Simulation summary

gaseous ZnCl(acac) (name: (acetylacetonato)chlorozinc) was studied in G0W0@ωB97X-D3(BJ)//ωB97X-D3(BJ), where its binding energy of the occupied level numbered 1 from the HOMO, degenerate sets counted once equals 9.4 eV.
NH3(a) → NH2(a) + H(a) on Ru(10-15) precovered with 1.2 2,3-dimethylbutadiene/nm² (1.69 nm² cell, dmbd: 2,3-dimethylbutadiene) was studied in harmonic transition-state theory on rev-vdW-DF2 (remark: this method missed its lab check on clean surfaces' barriers), where its lg(k_fwd/s⁻¹) at 200 °C equals 5.8, its lg(k_fwd/s⁻¹) at 300 °C equals 6.9, its lg(k_fwd/s⁻¹) at 400 °C equals 7.6 and its log10 of the backward rate constant in site⁻¹ s⁻¹ at 300 °C and unit coverages equals 0.2.
A surface O atom (bonded to 2 Al, and to Zn of the adsorbate; 2.2 Å below the adsorbate-free surface's top heavy atom) beside the adsorbed product of the step O-H* + ZnEt2 → O-ZnEt* + C2H6 on OH-terminated amorphous Al2O3 (7.2 OH nm⁻²) (θ = 0.90 nm⁻²) was studied in r²SCAN on r²SCAN+rVV10 geometries (remark: one small patch, and a learned potential made the glass; the surface is metastable, as it has a lower form; the product may have lower forms), where its Q_Bader of O (ground state) equals -1.56 e and its Bader charge on core-ionised O, counting the hole's positive charge equals -0.91 e.
The band of the O-H stretch of weakly hydrogen-bonded OH bonded to Si (one mode per cell) at the reacting site before the step O-MoCl4* + SiH4 → O-MoHCl3* + SiH3Cl (earlier: MoCl5 binds at O-H and loses Cl as HCl) on α-cristobalite SiO2(101) with a single-silanol density of 4.9 nm⁻² (1.6 nm² surface cell) was studied in DFT-PBEsol, where its average length of the stretching bonds equals 0.984 Å.
Within DFT-HSE06, W on Ga's site near the interface of amorphous HfO2 on amorphous InGaZnO4 (1.4 Å into the amorphous InGaZnO4 from interface 1) (remark: one site in one model; one charge is only metastable; includes a wider rearrangement of the stack) is found to have an E(+2/+1) − E_V, with E_V of amorphous InGaZnO4 of 4.23 eV and an E(+2/0) − E_V, with E_V of amorphous InGaZnO4 of 3.92 eV.
Within PBE0-D3(BJ)//ωB97X-D3(BJ), gaseous CoCp(CO)(OH2) (name: aqua(carbonyl)(cyclopentadienyl)cobalt) (remark: not checked against measurements) is found to have a vertical detachment energy of the anion (weakly bound fragments) of 1.76 eV.
Within r²SCAN+rVV10, the reaction Sb(CH3)3(g) → Sb(CH3)2* + CH3* (dissociative adsorption; Sb(CH3)2 goes to the As atom and CH3 to the Al atom) at two bonded surface atoms (bare Al and bare As) on clean AlAs(110) slab (cell area 1.36 nm²) is found to have a new Sb-As bond length in the product of 2.65 Å and a new C-Al bond length in the product of 1.96 Å.
A substitutional sulfur atom next to a substitutional silicon atom in Ge-I (at the measured lattice, charge +1, spin 1/2, about Cs symmetry, nucleus: Ge with 4 Ge at 2.42 to 2.44 Å, 2.42 Å from the atom with the most spin) was studied in DD-PBE0 on HSE06 geometries, where its site spin magnetisation (Voronoi-cell integration) equals 0.038 electrons.